DFT results

Crystal & Symmetry & experiment & Method & Electronic DOS in a window of about ±0.2 eV centered on the Fermi energy [states/eV per atom] & Fermi velocity averaged over the Fermi surface [10⁵ m/s] & Near-EF spin polarization [%] & Maximum spin magnetic moment on a single atom [μB] \\
\hline
NiAs-type CrAs & P63/mmc & CrAs (MnP type, Pnma): ordered moment 1.7 μB (for Cr, double-helical magnetic order) & PBEsol & 0.607 & 3.696 & 22.00 & 2.289 \\